Simulation summary

ordered Ge₀.₇₅Si₀.₂₅O₂ [C2/m, No. 12]
functional: PBEsol
mean distance from Ge to its 6 nearest neighbours: 1.890 Å

PbGe₃SSeTe₂ [Pmm2, No. 25]
functional: PBE
mean distance from Ge to its 6 nearest neighbours: 2.989 Å

ordered Sn₀.₂₅Ge₀.₇₅O₂ [C2/m, No. 12]
functional: PBEsol
mean distance from Ge to its 6 nearest neighbours: 1.910 Å

Sn2SiGeO8 [Immm]
functional: PBEsol
mean distance from Ge to its 6 nearest neighbours: 1.924 Å

HfMn₃Fe₃Ge₆ [P2, No. 3]
functional: PBEsol
mean distance from Ge to its 6 nearest neighbours: 2.503 Å

ordered Ge₀.₅Si₀.₅O₂ [P2₁/c, No. 14]
functional: PBEsol
mean distance from Ge to its 6 nearest neighbours: 1.883 Å

ordered GeS₁.₂₅Se₀.₇₅ [Cm, No. 8]
functional: PBEsol
mean distance from Ge to its 6 nearest neighbours: 2.471 Å

PtPd2NiSi3Ge [Pm]
functional: PBEsol
mean distance from Ge to its 6 nearest neighbours: 2.525 Å
mean distance from Si to its 6 nearest neighbours: 2.469 Å

Ge2BiSb3Te8 [Pm]
functional: r2SCAN
mean distance from Ge to its 6 nearest neighbours: 2.997 Å

ordered ZrSn₀.₅Ge₀.₅O₄ [Immm, No. 71]
functional: LDA
mean distance from Ge to its 6 nearest neighbours: 1.923 Å

ordered Sn₀.₅Ge₀.₅Se₂ [P2₁/c, No. 14]
functional: PBEsol
mean distance from Ge to its 6 nearest neighbours: 2.781 Å

SnHfGe₂O₈ [P2, No. 3]
functional: r2SCAN
mean distance from Ge to its 6 nearest neighbours: 1.931 Å
mean distance from Hf to its 6 nearest neighbours: 2.062 Å